Calculated properties

r2SCAN gives an ordered alloy with aluminum at a site fraction x = 1/4 on the gallium sublattice of gallium nitride (P63mc) (wurtzite, charge-neutral Ga3AlN4 supercell, space group P3m1, Al occupying entire (0001) planes, uniaxial tension along [0001], other stress components relaxed) a smallest gallium–nitrogen separation at maximum stress between atoms that were neighbours at zero strain of 1.95 Å, a d_max(Ga–N) at peak stress over pairs that are neighbors at zero strain of 2.27 Å, a smallest aluminum–nitrogen separation at maximum stress between atoms that were neighbours at zero strain of 1.91 Å and a d_max(Al–N) at peak stress over pairs that are neighbors at zero strain of 2.14 Å.
PBE0-D3(BJ) gives gaseous Ga(acnac)3 (acnac: 4-methylamino-3-penten-2-onato) a shortest Ga-N distance, centre to ligand of 2.035 Å, a r_max(Ga–N), central atom to ligand of 2.049 Å, a shortest Ga-O distance, centre to ligand of 1.971 Å, a r_max(Ga–O), central atom to ligand of 1.994 Å, a q(Ga) of the central atom, IAO of 1.02 e and a q_Bader(Ga), central atom of 1.97 e.